1. hexagonal Cd1 P1 Rb1 (No. 194): vdW-DF3-opt1 heat of formation -0.37 eV per atom
2. orthorhombic Cd1 Mg1 Ti4 (No. 65): PBEsol Γ-point frequency of the computational cell's topmost phonon branch 301.0 cm^-1, mixing energy relative to Ti₂Mg and Ti₂Cd in the I4/mmm structure -28.12 meV per atom
3. InBSb2 (P-4m2), +1.6% uniaxial strain along [001]: WC mean density of states in a window of roughly ±0.2 eV centred on EF 0.157 states/eV per atom, mean carrier speed at the Fermi energy 4.650 10⁵ m/s
4. Rb2PdF3Br (Amm2): HSE06 (remark: doubtful) hole effective mass (harmonic mean over directions) 1.895 m_0